First-principles data

According to SevenNet-0 (machine-learned potential), trigonal Au3Pd2Cu2Al2 (P3m1) has a minimum optical phonon frequency ω_min at the Γ point (imaginary modes negative) of 18.34 cm⁻¹.